At the HSE06 + one-dimensional multiphonon theory level, Se on O's site in β-Ga2O3 in C2/m (on the O site with 3 Ga neighbours at a mean 1.91 Å, net spin 1 μB at charge +3 and 0 μB at charge +2) (remark: one charge is never the lowest (negative U); other routes probably dominate; depends on where the coupling is taken; such values missed their lab check badly, and real capture can be far faster) shows a direct multiphonon capture cross-section at 300 K (electron capture at charge +3) of 1.6e-22 cm², a direct multiphonon capture cross-section at 150 K (electron capture at charge +3) of 1.6e-24 cm², a direct multiphonon capture cross-section at 450 K (electron capture at charge +3) of 6.9e-21 cm², a direct multiphonon capture coefficient at 300 K (electron capture at charge +3) of 3.5e-15 cm³/s and an activation energy of the capture cross-section near 300 K (electron capture at charge +3) of 0.23 eV.
At the DD-r²SCAN + one-dimensional multiphonon theory with HSE06 coupling level, a defect pair of calcium substituting for gallium and sulfur substituting for nitrogen (CaGa–SN) in hexagonal GaN (M_tot = 1 μ_B at q = +1, M_tot = 0 μ_B at q = 0) (remark: the carrier changes its orbital on the way; from an extrapolated curve; such values missed their lab check badly, and real capture can be far faster) shows a direct multiphonon capture cross-section at 300 K (hole capture at charge 0) of 3.1e-14 cm².
At the HISS + one-dimensional multiphonon theory with HSE06 coupling level, a defect pair of germanium substituting for silicon and sulfur substituting for carbon (GeSi–SC) in 4H-SiC (on the C h site and the Si h site, net spin polarization 1 μB in the +1 charge state and 0 μB in the 0 charge state) (remark: the pair isn't bound at some charges; from an extrapolated curve; near or past the s-wave limit, so it only shows fast capture; such values missed their lab check badly, and real capture can be far faster) shows a direct multiphonon capture cross-section at 300 K (electron capture at charge +1) of 2.8e-13 cm².
At the r²SCAN + one-dimensional multiphonon theory with HSE06 coupling level, a defect pair of tin substituting for gallium and an arsenic vacancy (SnGa–VAs) in ZB GaAs (M_tot = 0 μ_B at q = +2, M_tot = 1 μ_B at q = +1) (remark: one charge is never the lowest (negative U); the carrier changes its orbital on the way; such values missed their lab check badly, and real capture can be far faster) shows a direct multiphonon capture cross-section at 300 K (hole capture at charge +1) of 2e-16 cm².
According to HSE06 + one-dimensional multiphonon theory, a vacancy of O next to a vacancy of O in HfZrO4 in Pc (on the O site with 2 Hf + 2 Zr neighbours at a mean 2.19 Å and the O site with 2 Hf + 2 Zr neighbours at a mean 2.19 Å, net spin 1 μB at charge +1 and 0 μB at charge 0, in a metastable form at charge +1) (remark: other routes probably dominate; such values missed their lab check badly, and real capture can be far faster) has a direct multiphonon capture cross-section at 300 K (electron capture at charge +1) of 1.1e-16 cm², a direct multiphonon capture cross-section at 150 K (electron capture at charge +1) of 5.7e-17 cm², a direct multiphonon capture cross-section at 450 K (electron capture at charge +1) of 2.4e-16 cm², a direct multiphonon capture coefficient at 300 K (electron capture at charge +1) of 9.4e-10 cm³/s and an activation energy of the capture cross-section near 300 K (electron capture at charge +1) of 0.04 eV.
According to DD-r²SCAN + one-dimensional multiphonon theory with HSE06 coupling, an oxygen vacancy (VO) in θ-Al2O3 (O site with Al coordination number 3 and average bond distance 1.79 Å, supercell moment 0 μB for charge 0, 1 μB for charge -1) (remark: such values missed their lab check badly, and real capture can be far faster) has a direct multiphonon capture cross-section at 300 K (electron capture at charge 0) of 1.1e-14 cm².
According to r²SCAN + one-dimensional multiphonon theory with HSE06 coupling, a defect pair of boron substituting for silicon and carbon substituting for silicon (BSi–CSi) in β-Si3N4 (net spin moment: 2 μB for charge +1, 1 μB for charge 0, metastable defect configuration for charge 0) (remark: such values missed their lab check badly, and real capture can be far faster) has a direct multiphonon capture cross-section at 300 K (hole capture at charge 0) of 1.6e-15 cm².
According to HISS + one-dimensional multiphonon theory with HSE06 coupling, Na on Al's site in wurtzite AlN in P63mc (net spin 3 μB at charge +1 and 2 μB at charge 0) (remark: the spin is unsure; from an extrapolated curve; depends on where the coupling is taken; such values missed their lab check badly, and real capture can be far faster) has a direct multiphonon capture cross-section at 300 K (hole capture at charge 0) of 5.3e-16 cm².
According to r²SCAN + one-dimensional multiphonon theory with HSE06 coupling, an interstitial carbon atom (C_i) in monoclinic ZrO2 in P21/c (net spin moment: 0 μB for charge +4, 1 μB for charge +3, metastable defect configuration for charge +3) (remark: one charge is never the lowest (negative U); the host also self-traps holes; the repulsion is overstated; such values missed their lab check badly, and real capture can be far faster) has a direct multiphonon capture cross-section at 300 K (hole capture at charge +3) of 5.6e-22 cm².